Computed values

Within PBEsol on r²SCAN geometries, beryllium impurity atoms dissolved in Cu (space group Fm-3m) (remark: the same calculation in r2SCAN missed its lab check on differences between solutes) is found to have a Q<sub>vac</sub> (equilibrium, from the most stable site) of 1.87 eV.
Within r²SCAN, dissolved Hf in W (space group Im-3m) (remark: this method missed its lab check on differences between solutes) is found to have a Q<sub>vac</sub> (equilibrium, from the most stable site) of 5.41 eV.
Bismuth impurity atoms dissolved in Os (space group P6<sub>3</sub>/mmc) was studied in optB86b-vdW on r²SCAN geometries (remark: the same calculation in r2SCAN missed its lab check on differences between solutes), where its Q<sub>vac</sub> (equilibrium, from the most stable site) equals 5.46 eV.
Bismuth impurity atoms dissolved in Re (space group P6<sub>3</sub>/mmc) was studied in RPBE on r²SCAN geometries (remark: the same calculation in r2SCAN missed its lab check on differences between solutes), where its Q<sub>vac</sub> (equilibrium, from the most stable site) equals 4.26 eV.
Ruthenium impurity atoms dissolved in Al (space group Fm-3m) was studied in r²SCAN (remark: this method missed its lab check on differences between solutes), where its Q<sub>vac</sub> (equilibrium, from the most stable site) equals 2.86 eV.
Antimony impurity atoms dissolved in Mo (space group Im-3m) was studied in r²SCAN (remark: this method missed its lab check on differences between solutes), where its Q<sub>vac</sub> (equilibrium, from the most stable site) equals 4.25 eV.
Rhodium impurity atoms dissolved in Ir (space group Fm-3m) was studied in RPBE on r²SCAN geometries (remark: the same calculation in r2SCAN missed its lab check on differences between solutes), where its Q<sub>vac</sub> (equilibrium, from the most stable site) equals 3.91 eV.